| Compound | Case | Method | Remark | ΔEB(Ga 1s, initial state) with respect to the pristine-film Ga average [eV] | Ga 1s BE shift (initial state only, same atom, defective minus pristine) [eV] |
|---|---|---|---|---|---|
| low-density a-InGaZnO4 model with ρ = 4.75 g·cm⁻³ | Ga atom (bonded to 4 O; 2.44 Å from the defect) at an O vacancy holding two H (charge +2; as one H on metal and a hydroxyl; the missing O was bonded to 2 In and 1 Ga; nearest metals Ga at 1.7 Å, In at 2.0 Å, In at 2.4 Å, Ga at 3.3 Å and Zn at 3.8 Å) | r²SCAN | not checked against measurements; a learned potential made the glass; without the cell's charged background, about 0.2 eV higher per unit of positive charge; with the core hole its sign may differ | 0.42 | 0.55 |
| amorphous oxide with a metal composition of In:Ga:Zn = 1:3:2 | Ga atom (bonded to 4 O; 3.74 Å from the defect) at an O vacancy holding one H (charge +1; as H on metal; the missing O was bonded to 2 In and 1 Ga; nearest metals Ga at 1.8 Å, In at 2.1 Å, In at 2.2 Å, Ga at 3.1 Å and Ga at 3.2 Å) | r²SCAN | not checked against measurements; a learned potential made the glass; without the cell's charged background, about 0.2 eV higher per unit of positive charge; with the core hole its sign may differ | 0.13 | 0.21 |